Calculated properties

According to r2SCAN meta-GGA, the N_{i}-Fe_{Ga} associate in wurtzite GaN (charge 0, Cs symmetry, atom: the defect's N, with 1 N, 1 Fe and 1 Ga as neighbours) has a single-atom (Einstein) wavenumber (stiffest axis, with all other atoms held) of 1038 cm-1, a single-atom (Einstein) wavenumber (middle axis, with all other atoms held) of 727 cm-1 and a single-atom (Einstein) wavenumber (softest axis, with all other atoms held) of 233 cm-1.
At the r2SCAN meta-GGA level, the Mg_{B}-C_{B} associate in h-BN [P6_3/mmc] (at the measured lattice, charge 0, C1 symmetry, atom: the defect's C, with 3 N as neighbours) shows a single-atom (Einstein) wavenumber (stiffest axis, with all other atoms held) of 1290 cm-1, a single-atom (Einstein) wavenumber (middle axis, with all other atoms held) of 1114 cm-1 and a single-atom (Einstein) wavenumber (softest axis, with all other atoms held) of 696 cm-1.
According to RPBE at r2SCAN's lattice, C on O's site next to Nb on Zr's site in monoclinic ZrO2 [P21/c] (charge -2, at a 4-fold site of O, C1 symmetry, atom: the defect's C, with 1 Nb, 3 Zr and 2 O as neighbours) has a single-atom (Einstein) wavenumber (stiffest axis, with all other atoms held) of 743 cm-1.
At the r2SCAN meta-GGA level, Ga on Al's site next to interstitial H in wurtzite AlN [P63mc] (charge -1, Cs symmetry, atom: the defect's H, with 3 Al as neighbours) shows a single-atom (Einstein) wavenumber (stiffest axis, with all other atoms held) of 1685 cm-1, a single-atom (Einstein) wavenumber (middle axis, with all other atoms held) of 1679 cm-1 and a single-atom (Einstein) wavenumber (softest axis, with all other atoms held) of 1358 cm-1.
According to r2SCAN meta-GGA, the V_{O}-Si_{Y} associate in cubic Y2O3 [Ia-3] (charge -3, C1 symmetry, atom: the defect's Si, with 1 O and 4 Y as neighbours) has a single-atom (Einstein) wavenumber (stiffest axis, with all other atoms held) of 438 cm-1, a single-atom (Einstein) wavenumber (middle axis, with all other atoms held) of 230 cm-1 and a single-atom (Einstein) wavenumber (softest axis, with all other atoms held) of 201 cm-1.
At the r2SCAN meta-GGA level, the Si_{C}-Mg_{Si} associate in 4H-SiC (4H polytype, charge +4, Cs symmetry, atom: the defect's Si, with 4 C, 1 Mg and 3 Si as neighbours) (remark: further local modes may be missing) shows a single-atom (Einstein) wavenumber (stiffest axis, with all other atoms held) of 562 cm-1, a single-atom (Einstein) wavenumber (middle axis, with all other atoms held) of 526 cm-1 and a single-atom (Einstein) wavenumber (softest axis, with all other atoms held) of 478 cm-1.